At the r2SCAN meta-GGA level, ordered FeSi3.5Ge0.5As1.5P2.5 [P1] shows an average bond length from Ge to its 4 closest atoms of 2.339 Å.